Crystal	Symmetry	System	Theory	Remark	Result
CrMn2Al	P4/mmm, No. 123	Ga_Al, 25% Ga	DFT-LDA	doubtful: the run may have ended in a false, metastable or unconverged electronic or spin state	density of states within about 0.4 eV of the Fermi energy 1.613 states/eV per atom; net spin magnetic moment per cell 0.000 Bohr magnetons; largest atomic spin magnetic moment 0.000 Bohr magnetons
Y3AuAl3Si2	P-62m	(10-10) surface, 12.0 Å film	DFT-LDA	doubtful: it includes the strain energy of another functional's geometry	surface energy 1.33 J m-2
(100)-oriented Ag4Zn2Ga5 surface	C2/m, No. 12	9.5 Å film	DFT (PBEsol)	-	density of states within about 0.2 eV of the Fermi energy 0.312 states/eV per atom
L12 FePd3	Pm-3m	Bi substituting for Fe, 1 in 8	r2SCAN meta-GGA	-	density of states within about 0.4 eV of the Fermi energy 0.697 states/eV per atom; electron spin polarization in an energy window around E_F -41.69 %; net spin magnetic moment per cell 31.49 Bohr magnetons; largest atomic spin magnetic moment 3.613 Bohr magnetons
ZrTa2SiC4	P3m1	(11-20) surface, 6.7 Å film	HSE06 hybrid DFT	-	theoretical minimum direct energy gap 0.800 eV
La3BiO	R-3m, No. 166	B_O, 1 in 7	HSE06 hybrid DFT	-	density of states within about 0.4 eV of the Fermi energy 0.792 states/eV per atom
BaGa2O4	Ama2, No. 40	Ge_Ga, 1 in 12	HSE06 hybrid DFT	doubtful: it includes the strain energy of another functional's geometry	substitutional energy 2.46 eV
(100)-oriented PtNi6Zn2 surface	C2/m, No. 12	7.6 Å film	r2SCAN meta-GGA	-	density of states within about 0.2 eV of the Fermi energy 0.821 states/eV per atom; electron spin polarization in an energy window around E_F -48.22 %; largest atomic spin magnetic moment 0.942 Bohr magnetons
Sr8Pd5Au	I-4, No. 82	Ba_Sr (next to 1 Au and 2 Pd), 1 in 16	r2SCAN meta-GGA	-	substitutional energy 0.02 eV
Ti2Co3Ni	R-3m, No. 166	Hf_Ti, 1 in 8	SevenNet-l3i5 (machine-learned potential)	-	substitutional energy -0.22 eV
Ba2Sr3InGa5	P-6m2, No. 187	Cd_Ga (3-fold site), 1 in 20	DFT (PBEsol)	-	density of states within about 0.4 eV of the Fermi energy 0.584 states/eV per atom
Ag5AuIn4Sb4	P-1	-	r2SCAN meta-GGA	doubtful: the cells may differ in a second way, such as a distortion that only some of them made, so their differences needn't come from the stated change	V/N 24.2 A^3/atom
TiVSn2S8	P2/m, No. 10	two-dimensional crystal, 2 layers	r2SCAN meta-GGA	-	density of states within about 0.2 eV of the Fermi energy 0.163 states/eV per atom; electron spin polarization in an energy window around E_F 82.55 %; largest atomic spin magnetic moment 1.023 Bohr magnetons
HfZn8	I4/mmm	(110) surface, 11.7 Å film	HSE06 hybrid DFT	-	density of states within about 0.2 eV of the Fermi energy 0.324 states/eV per atom
(010)-oriented InGa4AlSb6 surface	Cm, No. 8	19.6 Å film	r2SCAN meta-GGA	-	surface energy 0.46 J m-2
Li2CoSnS4	Pc, No. 7	Ni_Li (site 2 of 2), 1 in 8	DFT-LDA	doubtful: it includes the strain energy of another functional's geometry	substitutional energy 2.09 eV